Calculated properties

| crystal | case | functional | remark | result |
|---|---|---|---|---|
| SiH3 adsorbed on silicon-terminated PtSi(011) (lattice axes b < a < c) with a precoverage of 6.3 Cl per nm² | periodic surface cell of 1.58 square nanometres | optB88-vdW//rev-vdW-DF2 | the same calculation in rev-vdW-DF2 missed its lab check on clean surfaces; the surface itself rearranges | E_f (vs. SiH4(g), H2(g)) -0.32 eV; change in E_ads with respect to the pristine surface (positive = less strongly bound) 0.58 eV |
| substitutional indium (In_Al) near the interface in an amorphous Al2O3-on-InGa3Zn2O8 stack, both layers amorphous | 0.9 Å into the amorphous Al2O3 from interface 1, at a site bonded to 6 O, Fermi level at the VBM of amorphous InGa3Zn2O8, against tetragonal In and fcc Al | HISS | one site in one model; a hybrid's energy for a metal is a doubtful reference; not checked against measurements | formation energy, charge state 0 3.95 eV |
| a-Ga-Zn-O (Ga:Zn = 1:2) containing an O_i defect | at a site where it rests at charge 0 as a peroxide ion, with O bonded to Zn at 1.97 Å, Ga at 2.21 Å, Zn at 2.24 Å, and O bonded to Zn at 1.93 Å, Zn at 2.00 Å, Fermi level at the conduction band minimum, against ½O2 | HSE06 (relaxed in HSE06) | a learned potential made the glass; not checked against measurements, and a related check on crystals missed; one site in one model; includes a lasting rearrangement of the glass | formation energy of the defect in the -2 charge state -2.10 eV |
| atomic H adsorbed on Al-terminated γ-TiAl(110) precovered with 7.3 I per nm² | periodic surface cell of 1.37 square nanometres | r2SCAN+rVV10//rev-vdW-DF2 | the same calculation in rev-vdW-DF2 missed its lab check on clean surfaces; the surface itself rearranges; the layer rearranges into a lower form than its reference; an adsorbed state may be short-lived; the search may have missed a lower arrangement of the layer; may include a further rebuilding of the surface; the slab's lower magnetic state isn't used | formation energy with H2(g) as the reference state -1.09 eV; change in E_ads with respect to the pristine surface (positive = less strongly bound) -0.46 eV |
| C on Si's site near the interface of nitrided SiO2 on the polar faces of 4H-SiC | 1.1 Å into the 4H-SiC from interface 2, the C face, (000-1), of 4H-SiC against nitrided SiO2, at a site bonded to 2 C + 2 N, Fermi level at the VBM of 4H-SiC, against graphite and Si | HISS | one site in one model; its depth differs with its charge; not checked against measurements | formation energy, charge state -4 19.00 eV |
| interstitial H near the Al2SiO5/GaN(0001) interface | 2.8 Å into a-Al2SiO5 from interface 2, N-face GaN(000-1)/a-Al2SiO5, bonded to 1 O for q = +1, to 1 Al for q = -1, EF = VBM of GaN, relative to H2 molecules | HSE06 | one site in one model; its depth differs with its charge; not checked against measurements | formation energy, charge state +1 -2.44 eV |
| NH2NH on Cp-precovered Rh(111) (1.3 Cp/nm²) | periodic surface cell of 1.57 square nanometres | optB88-vdW//rev-vdW-DF2 | the same calculation in rev-vdW-DF2 missed its lab check on clean surfaces | E_f (vs. NH3(g), H2(g)) 0.69 eV |
| vacant O site near the interface of SiO2 on both polar faces of Al0.25Ga0.75N | 1.0 Å into the amorphous SiO2 from interface 1, the metal face, (0001), of Al0.25Ga0.75N against SiO2, at a site bonded to 1 Al + 1 Si, Fermi level at the VBM of Al0.25Ga0.75N, against O2 molecules | r2SCAN | one site in one model; includes a wider rearrangement of the stack; not checked against measurements | formation energy, charge state +2 2.52 eV |
| interstitial O near the interface of SiO2 on Si0.5Ge0.5(001) strained to Si | 0.8 Å into the Si0.5Ge0.5 from interface 2, bonded to 2 Si at charge 0, bonded to 2 Si at charge -2, Fermi level at the VBM of Si0.5Ge0.5, against O2 molecules | HSE06 | one site in one model; the defect moves or rebonds away from this site; not converged with the cell's size; not checked against measurements | formation energy, charge state 0 -4.08 eV |
| incoming H atom adsorbed on Ir(111) with 4.8 I per nm² already on the surface | periodic surface cell of 1.03 square nanometres | RPBE//rev-vdW-DF2 | the same calculation in rev-vdW-DF2 missed its lab check on clean surfaces | formation energy with H2(g) as the reference state -0.31 eV; change in E_ads with respect to the pristine surface (positive = less strongly bound) 0.06 eV |
| In on P's site near the interface of pseudomorphic In0.5Ga0.5As on InP(001) | 8.1 Å into the InP from interface 1, at a site bonded to 4 In, Fermi level at the VBM of In0.5Ga0.5As, against tetragonal In and black P | HSE06 | one site in one model; a hybrid's energy for a metal is a doubtful reference; not checked against measurements | formation energy, charge state +1 2.88 eV; formation energy, charge state 0 3.02 eV; formation energy, charge state -1 3.49 eV; formation energy, charge state -2 4.37 eV |
| SiH3 adsorbed on Ni-terminated δ-Ni2Si(100) (axes b < a < c) precovered with 13.4 Si per nm² | periodic surface cell of 1.05 square nanometres | optB88-vdW//rev-vdW-DF2 | the same calculation in rev-vdW-DF2 missed its lab check on clean surfaces; the surface itself rearranges | E_f (vs. SiH4(g), H2(g)) -0.87 eV; change in E_ads with respect to the pristine surface (positive = less strongly bound) 0.77 eV |